Calculated properties

rock-salt LaAs | r2SCAN | a-axis lattice constant: 6.198 angstrom | crystal density: 5.965 g/cm3 | avg. NN distance r$_{NN}$: 3.099 angstrom | mean separation ⟨d⟩ between arsenic and its 6 closest neighbors: 3.099 angstrom [experimental value: a = 6.13 Å (NaCl type (B1))]
Ba$_{2}$AgZn$_{4}$Ge$_{3}$ [P$\bar{4}$m2], neutral missing Zn atom ($\mathrm{v_{Zn}}$) (site 1 of 3), 40-atom host supercell, chemical potentials taken from the elemental phases | rev-vdW-DF2 (remark: doubtful: it includes the strain energy of another functional's geometry) | formation energy: 0.79 eV